Computed values

compound	functional	remark	zero-point correction to the barrier to pass through the sheet from where it lands [eV]
single B atom on a pristine freestanding 1H-WS2 monolayer	r2SCAN+rVV10	bonds of the sheet break open; only between two bound sites, not for getting free	-0.03